Formula & Space group & Functional & Remark & Enthalpy of mixing ΔH$_{mix}$ from the Fddd end members Ca$_2$GeO$_4$ and Pb$_2$GeO$_4$ [meV/atom] \\
\hline
Ca$_3$PbGe$_2$O$_8$ & C2 & r2SCAN & doubtful: the cell and its end members may not have kept one structure & 8.687 \\